SrSnZr2O6 in Pmm2 by PBE -> electron band mass 0.80 mₑ
SnZrBa2O6 in Fm-3m, +1.2% shear strain between [001] and [110] by rev-vdW-DF2 (remark: doubtful) -> electron band mass 0.46 mₑ
goethite (HFeO2) in Pnma by PBE -> electron band mass 2.44 mₑ
CuMn2InTe4 in I-42m by PBEsol -> electron band mass 0.70 mₑ
Hf2GeSiO8 in Cmm2 by PBEsol -> electron band mass 0.59 mₑ
Mo2V2O11 in R-3m, -0.5% uniaxial strain along [0001] by PBE+D3(BJ) -> electron band mass 0.65 mₑ
MgZnHf2O6 in R3 by PBEsol -> electron band mass 0.41 mₑ
CsNaPb2I6 in P4/mmm by LDA -> electron band mass 0.15 mₑ